* amorphous In-Zn oxide (In:Zn = 1:5), metal atom (of those within 4 Å) whose 1s level changes most at interstitial H (charge +1): HSE06 on r2SCAN geometries (remark: such values missed their lab check; a learned potential made the glass; some sites include a lasting rearrangement of the glass) mean abs(C_Q) of ⁶⁷Zn for 25 sites with Zn as that atom 26.1 MHz, smallest magnitude of C_Q = e²qQ/h for ⁶⁷Zn among 25 sites where the species is Zn 11.9 MHz, largest absolute ⁶⁷Zn quadrupole coupling constant C_Q among 25 sites occupied by Zn 58.8 MHz, spread (1 s.d.) in the absolute value of the nuclear quadrupole coupling constant C_Q of ⁶⁷Zn among 25 sites where the atom is zinc 14.4 MHz, magnitude of the ⁶⁷Zn quadrupole coupling constant C_Q (e²qQ/h), mean of 3 sites bonded to 3 O 55.7 MHz, magnitude of the ⁶⁷Zn quadrupole coupling constant C_Q (e²qQ/h), mean of 21 sites bonded to 4 O 21.7 MHz
* a-InGaZnO (In:Ga:Zn = 4:2:3), O atom (bonded to 2 In and 2 Zn; 2.93 Å from the defect) at an O vacancy (charge 0; the missing O was bonded to 2 In and 1 Zn; nearest metals In at 1.8 Å, Zn at 2.0 Å, In at 2.1 Å, In at 3.5 Å and Ga at 3.5 Å): r²SCAN (remark: such values missed their lab check; a learned potential made the glass) C_Q(¹⁷O) -1.60 MHz, asymmetry parameter of the nuclear quadrupole interaction 0.21
* 4H-SiC (space group P63mc), C on Si's site next to Cl on C's site, on the hexagonal site of C and the quasi-cubic site of Si, net spin 0 μB at charge +1 and 1 μB at charge 0: DD-r2SCAN (remark: such values missed their lab check) vertical emission energy for recombination of a conduction band electron with the defect in charge state +1 0.15 eV, vertical defect-to-conduction-band transition energy, initial charge 0 1.57 eV, vertical emission energy for radiative capture of a hole by the defect in charge state 0 1.93 eV, vertical optical ionization energy, hole to the valence band, initial charge state +1 3.36 eV
* Y-O bond breaking by HF2⁻(aq) in Y2O3 modeled as an YF2(H2O)-OY(OH)2(H2O) cluster, 3 further explicit waters, etchant at 1 mol/L, a path on which the metal first binds the new group: LC-ωPBE-D3(BJ)/SMD//B3LYP-D4 (remark: this method missed its lab check; the change with temperature is unreliable; another path, with a much lower barrier, may be taken instead; the metal has fewer neighbors than in many solids, so may react far more easily than its film; the metal may hold too few waters; ωB97M-V's barriers on metals are below measured ones; forms with a further bridge, which can be much lower, were left out) log10 of the per-bond transition state theory rate in s⁻¹ at 80 °C in 1 M etchant 8.7
* zinc-blende GaAs (space group F-43m), Cu on Ga's site next to Si on As's site, in its lowest form at each charge: HSE (remark: the pair may not be bound; one charge would lose its carrier to a band) (−2/−3) triple acceptor level above the valence band 1.34 eV
* a-InGaZnO (In:Ga:Zn = 1:4:1), Ga atom (bonded to 4 O; to 5 O without the defect; 2.19 Å from the defect) at an O vacancy holding two H (charge +2; as one H on metal and a hydroxyl; the missing O was bonded to 2 Ga and 1 Zn; nearest metals Ga at 1.9 Å, Ga at 2.2 Å, Zn at 2.6 Å, Ga at 3.0 Å and Ga at 3.6 Å): r²SCAN (remark: such values missed their lab check; a learned potential made the glass) C_Q(⁷¹Ga) -32.7 MHz, asymmetry parameter of the nuclear quadrupole interaction 0.69
* h-boron nitride (space group No. 194), complex formed by magnesium on the boron site and magnesium on the boron site (Mg_{B}–Mg_{B}), at the measured lattice, charge -1, spin 1/2, about C1 symmetry, nucleus: N with 3 B at 1.41 to 1.48 Å, 2.42 Å from the atom with the most spin: PBEsol on HSE06 geometries (remark: this charge is never the stable one) isotropic part of the nitrogen-14 hyperfine tensor 5.01 MHz, dipolar hyperfine coupling T of ¹⁴N (A∥ = A_iso + 2T) 1.64 MHz, ¹⁴N nuclear quadrupole coupling constant 0.55 MHz, Voronoi spin population of the atom 0.023 electrons
* amorphous In-Ga-Zn oxide (In:Ga:Zn = 2:3:1), O atom (bonded to 1 In and 2 Ga; 2.96 Å from the defect) at interstitial H (charge -1; as a hydroxyl; nearest metals Ga at 2.4 Å, Ga at 2.8 Å, Zn at 2.8 Å, In at 2.9 Å and In at 3.1 Å): LAK on r2SCAN geometries (remark: such values missed their lab check; a learned potential made the glass; it may ionize in a larger cell; metals trap two of the electrons, and in HSE06 such forms are almost never as stable as charge +1; includes a lasting rearrangement of the glass) C_Q(¹⁷O) 5.66 MHz
* ionization of [Co(C2H3O2)(H2O)5]²⁺ in water to H⁺ and the conjugate base [Co(C2H3O2)(OH)(H2O)4]⁺, ligand, in any protonation state: acetate: r2SCAN-D4/SMD//B3LYP-D4 with 12 explicit outer waters (remark: the same calculation in ωB97M-V/SMD missed its lab check; the method's mean absolute error on like measurements is 2.6 log units) pK_a at 25 °C -0.4
* GaSb (110) surface, otherwise clean, reaction H* + H* → H2(g) (recombinative desorption) at two bonded surface atoms (Ga-H and Sb-H), 1.58 nm² cell: r2SCAN+rVV10 q_Bader of the reacting Sb atom at the TS -0.19 e, q_Bader of the reacting Ga atom at the TS 0.51 e
* ruthenium aluminide (space group No. 221), Ti-Ti pair (Ti on Al's site), CsCl type structure, 108-site supercell, 5.20 Å apart, on lattice sites 5.17 Å apart, sharing 1 host neighbour: r²SCAN (remark: not checked against measurements) E_b (positive if bound) -0.038 eV
* a 4-atom Mo cluster on bare GaN(10-10), lowest form found, unreacted with the surface: GGA-PBEsol (remark: the same calculation in r2SCAN+rVV10 missed its lab check; the intact adatom is only metastable; rests on an intact structure that is metastable against reacting with the surface) energy gain per atom on clustering of isolated adatoms (positive if clustering is favourable) 1.51 eV, E_(N−1) + E_1 − E_N (adsorbed clusters and isolated adatom) 2.15 eV
* diamond cubic Si (space group Fd-3m), Ga on Si's site next to In on Si's site, net spin 1 μB at charge -1 and 0 μB at charge -2: r²SCAN (remark: the pair isn't bound at some charges; one charge would lose its carrier to a band; such values missed their lab check) PL FWHM (0 K, hole capture, initial charge -2) 0.13 eV
* Nb(110) clean surface, reaction CoCp(CO)2 → Co(C5H5)(CO)* + CO* (dissociative adsorption), 1.23 nm² cell: RPBE//r2SCAN+rVV10 (remark: r2SCAN+rVV10 missed its lab check on barriers; a higher saddle may lie on the way) transition-state energy relative to the adsorbed state 0.44 eV, transition-state energy relative to the separated reactants -2.74 eV, reverse barrier 0.33 eV
* antipolar orthorhombic (Pbca) ZrO2 with Se on 1.56% of the anion sites, stress-free, Zr32O63Se cell: r2SCAN+rVV10 mean q_B(Zr) 2.68 e, mean q_B(O) -1.34 e, mean q_B(Se) -1.00 e
* amorphous InZnO_x (In/Zn = 5/1), In atom (bonded to 5 O; to 4 O without the defect; 3.65 Å from the defect) at an O vacancy (charge +2; the missing O was bonded to 3 In; nearest metals In at 2.5 Å, In at 2.6 Å, In at 2.6 Å, In at 3.4 Å and In at 3.4 Å): r²SCAN (remark: such values missed their lab check, which had only other elements; a learned potential made the glass) ¹¹⁵In NQCC (C_Q) 307 MHz, asymmetry parameter of the nuclear quadrupole interaction 0.81
* low-cristobalite SiO2(101) (single-silanol coverage: 4.9 nm⁻²), band of the bend of CH bonded to two C (the 6th highest in wavenumber of 8 such; one mode per cell) at the reacting site after the step O-H* + SiPh(OMe)3 → O-SiPh(OMe)2* + MeOH, 1.6 nm² cell: rev-vdW-DF2 (remark: such values missed their lab check in r2SCAN+rVV10; the product may have lower forms) harmonic vibrational wavenumber ν̃ 839 1/cm
* IrH(PF3)4* dissociation to Ir(PF3)4* + H* on O/Ir(111) with 5.0 O atoms/nm², 1.61 nm² cell: harmonic transition-state theory on rev-vdW-DF2 (remark: this method missed its lab check on clean surfaces' barriers; any barrier to entering the layer is left out; the saddle is mainly another motion than the bond's breaking) log10 of the unblocked reaction probability per gas-surface encounter at 300 °C (no blocking by the layer) -4.9
* corundum (alumina), tantalum on the aluminum site (Ta_{Al}), charge -1, spin 3/2, about C3 symmetry, nucleus: O with 3 Al at 1.79 to 1.92 Å and 1 Ta at 2.11 Å, 2.11 Å from the atom with the most spin, mean of 3 alike: HSE ¹⁷O hyperfine coupling (A_xx + A_yy + A_zz)/3 0.63 MHz, A_dip(¹⁷O) (A∥ = A_iso + 2A_dip) 2.05 MHz, C_Q(¹⁷O) 2.18 MHz, nuclear quadrupole coupling asymmetry η 0.63, Voronoi spin population of the atom 0.135 electrons, p-projected spin magnetization within the atom's PAW sphere 0.024 electrons
* gaseous SiH3, name: silyl radical: binary-encounter-Bethe (BEB) theory on G0W0 levels//ωB97X-D3(BJ) (remark: not checked against measurements) total electron impact ionisation cross-section at 70 eV 4.94 Å², total electron impact ionisation cross-section at 100 eV 4.51 Å², total electron impact ionisation cross-section at 200 eV 3.26 Å², total electron impact ionisation cross-section at 500 eV 1.78 Å², total electron impact ionisation cross-section at 1000 eV 1.05 Å²
* vanadium nitride (space group No. 187), rhodium hopping between interstitial positions: r²SCAN q_Bader(Rh) at the transition state -0.04 e, transition-state rhodium magnetic moment 0 μ_B, relaxation volume at the saddle point 23.9 Å³, shortest Rh–N separation in the transition-state geometry 1.81 Å, shortest Rh–V separation in the transition-state geometry 2.01 Å
* As vacancy near the interface of Al2O3 on As-terminated In0.5Ga0.5As(001), 3.8 Å into the In0.5Ga0.5As from interface 1, the upper As-terminated (001) face of In0.5Ga0.5As against Al2O3, at a site bonded to 2 Ga + 2 In: r²SCAN (remark: one site in one model; one charge is only metastable; includes a wider rearrangement of the stack; the same calculation in HSE06 missed its lab check) E_t − E_v (+3/+1), In0.5Ga0.5As -0.51 eV, E_t − E_v (+2/+1), In0.5Ga0.5As -0.92 eV, E_t − E_v (+1/0), In0.5Ga0.5As 0.34 eV
* amorphous GaZnO_x (Ga/Zn = 5/1), O atom (bonded to 3 Ga; 2.59 Å from the defect) at interstitial H (charge -1; as H on metal; nearest metals Ga at 1.6 Å, Ga at 1.7 Å, Ga at 2.8 Å, Ga at 3.0 Å and Ga at 3.1 Å): HSE06 on r2SCAN geometries (remark: such values missed their lab check; a learned potential made the glass; usually not the lowest form at this charge) C_Q(¹⁷O) 4.77 MHz
* tantalum hemicarbide (space group No. 164), antimony on the tantalum site (Sb_{Ta}): r²SCAN Bader charge on Sb -0.29 e, magnetic moment on the Sb atom 0 μ_B, Ω_rel 3.1 Å³, shortest Sb-C interatomic distance 2.52 Å, shortest Sb-Ta interatomic distance 2.79 Å
* rhodium (space group No. 225), calcium substitutional (Ca_{Rh}): optB86b-vdW on r2SCAN geometries (remark: not checked against measurements) heat of solution of Ca from bulk calcium 0.33 eV
* diamond(100)-(2×1), with one H on each dimer atom, etch step (*C)2(*CH)CH + NF2(g) → (*C)2(*CH)C• + NHF2(g) (NF2• taking H), 1.01 nm² cell: rev-vdW-DF2//r2SCAN+rVV10 (remark: not checked against measurements) adsorption energy of the pre-reaction complex (negative if exothermic) -0.12 eV, E(separated products) − E(separated reactants) 1.31 eV
* fluorinated m-HfO2(-111) (18.3 F/nm²), recoil ejection of F from the surface, kick 50° from the outward normal at a random open azimuth to the F atom, which has 1 F-Hf bond to the surface and is outermost, 1.31 nm² cell at 0 K: r2SCAN molecular dynamics (remark: not checked against measurements; a weaker kick sends it skimming sideways, and might free it in the end; from the kinematics of one elastic head-on hit from behind, so not a sputtering threshold) E_min for He ions to deliver the threshold recoil 18.6 eV, E_min for Ne ions to deliver the threshold recoil 10.7 eV, E_min for Ar ions to deliver the threshold recoil 12.2 eV, E_min for Kr ions to deliver the threshold recoil 17.7 eV, E_min for Xe ions to deliver the threshold recoil 24.2 eV, threshold electron energy for knock-on ejection 85.3 keV
* aqueous-phase reaction of [Pb(H3SiO4)(H2O)3]⁺ with H3SiO4⁻ giving [Pb(H3SiO4)2(H2O)2] + H2O, ligand, in any protonation state: silicate: PBE0-D3(BJ)/SMD//B3LYP-D4 with no outer waters (remark: the same calculation in ωB97M-V/SMD missed its lab check; the method's mean absolute error on like measurements is 10.0 log units) decadic logarithm of the complexation constant at 25 °C 9.5
* a-InGaZnO (In:Ga:Zn = 1:2:1), O atom (neighbours Ga at 1.82 Å (which has 4 O), In at 2.11 Å (5 O), In at 2.18 Å (5 O); 3.09 Å from the defect) at an O vacancy (charge 0; the missing O was bonded to 2 In and 1 Ga; nearest metals Zn at 1.5 Å, Ga at 1.8 Å, In at 2.2 Å, In at 2.4 Å and In at 3.7 Å), 1 eV broadening, energy scale calibrated to ZnO's measured peak: r2SCAN with a full core hole (remark: not checked against measurements; a learned potential made the glass) O K-edge absorption cross section at the 1st of 2 peaks 1.07 Mb, X-ray absorption cross-section σ at the 2nd of 2 O K-edge peaks 1.00 Mb
* a-InGaZnO (In:Ga:Zn = 1:1:2), Ga atom (bonded to 4 O; 3.25 Å from the defect) at an O vacancy holding one H (charge -1; as H on metal; the missing O was bonded to 2 In and 2 Zn; nearest metals Zn at 1.9 Å, In at 2.1 Å, Zn at 2.7 Å, In at 3.0 Å and Ga at 3.2 Å): LAK on r2SCAN geometries (remark: such values missed their lab check; a learned potential made the glass; metals trap two of the electrons, and in HSE06 such forms are almost never as stable as charge +1) C_Q(⁷¹Ga) 16.2 MHz
* Al(C2H5)I2 on the Al/Cu-terminated η2-CuAl(001) surface, with a the longest and b the shortest cell axis: detailed balance with unit sticking on rev-vdW-DF2 (remark: this method missed its lab check on binding energies) log10(k_d/s⁻¹) for desorption at 200 °C -6.1, log10(k_d/s⁻¹) for desorption at 300 °C -2.0, log10(k_d/s⁻¹) for desorption at 400 °C 0.9
* bare anatase TiO2(101), Al atom (bonded to 3 C, and to O of the surface) of intact adsorbed AlMe3, coverage 0.86 per nm²: r2SCAN ΔSCF on r2SCAN+rVV10 geometries (remark: its lab check passed, but had no case like this; its calibration, in a metal, may not carry over) Al 2p3/2 core-level binding energy (CLBE, from the surface's pre-adsorption vacuum level, aligned to one measured peak) 77.78 eV